Calculated properties

Cu6BaAs2 in #123 by r2SCAN => bulk modulus 76 GPa
VFe4 in Fmmm by r2SCAN => density 7.72 g/cm³, energy above competing phases 83 meV/atom, cohesive energy 4.68 eV/atom, states at Fermi level 0.69 per eV per atom